{"compound": "a-In-Zn-O (cation ratio In:Zn = 1:2)", "system": "24 In atoms, defect-free, melt-quenched sample 4", "method": "r2SCAN", "remark": "not checked against measurements; a learned potential made the glass", "average initial-state chemical shift in In 1s binding energy for the 14 sites that are 5-fold coordinated by oxygen, referenced to the mean over all indium sites [eV]": 0.03, "average initial-state chemical shift in In 1s binding energy for the 10 sites that are 6-fold coordinated by oxygen, referenced to the mean over all indium sites [eV]": -0.04}